Calculated properties

formula & symmetry & case & functional & remark & result \\
\hline
CrTiSb & Pnma & - & hybrid DFT (HSE06) & doubtful & largest spin moment on one atom 3.440 μB \\
CdTl$_{5}$Fe & Ama2 & - & SevenNet-l3i5 (machine-learned potential) & doubtful: it relaxed to a cell whose proportions differ from the given one's by over 8% & bulk modulus 23 GPa \\
AlNb$_{8}$ & I4/mmm & lattice parameters set to Nb$_{8}$In values & DFT (LDA) & - & density of states within about 0.2 eV of the Fermi level 1.123 states/eV per atom \\
Co2NiIn3 & I4/mmm & I4/mmm order with 67% unlike pairs & MACE-MPA-0 (machine-learned potential) & - & transverse speed of sound in a polycrystal 2.321 km/s; elastic Debye temperature 311.1 K \\
Cs5AuO2Te & P4/mmm & +1.5% uniaxial strain along [001] & revTPSS & doubtful & hole mass (harmonic mean over directions) 1.894 m_e \\
PbHf$_{2}$KSe$_{6}$ & C2/c & - & hybrid DFT (HSE06) & - & density of states within about 0.4 eV of the Fermi level 0.101 states/eV per atom \\
Na$_{2}$CsSb & R$\bar{3}$m & - & DFT-PBEsol & - & lowest optical phonon at the zone centre (negative if imaginary) 34.23 cm⁻¹ \\
Pb$_{2}$SeBr$_{2}$ & R$\bar{3}$m & -1.2% uniaxial deformation along [1$\bar{1}$00] & r2SCAN+rVV10 & - & hole mass (harmonic mean over directions) 0.524 m_e; energy relative to the unstrained cell 0.519 meV/atom; uniaxial stress, positive in tension -0.402 GPa \\
Ag3HfCl7 & Cm & - & DFT-PBEsol & - & density 4.454 g/cm³; mean distance to the nearest neighbour 2.408 Å; lattice constant a 8.440 Å; lattice constant b 9.550 Å; lattice constant c 7.108 Å; β of the conventional cell 102.5 ° \\
In$_{3}$PtPd$_{2}$Ti$_{3}$ & P$\bar{6}$2m & +3.6% uniaxial deformation along [0001] & PET-OMat-S (machine-learned potential) & - & volume 18.3 Å³ per atom \\
Cd$_{4}$Se$_{3}$Te & Cm & +1.2% (100) biaxial strain & Stillinger-Weber (force field) & - & energy relative to the unstrained cell 2.666 meV/atom; mean in-plane stress, positive in tension 1.206 GPa \\
Pd$_{3}$Mg & P6$_{3}$/mmc & - & PET-OMat-S (machine-learned potential) & - & shear modulus (Hill average) 28.44 GPa; Young's modulus (Hill average) 79.40 GPa; elastic constant C11 165.3 GPa; elastic constant C12 127.1 GPa; elastic constant C13 86.98 GPa; elastic constant C33 213.8 GPa \\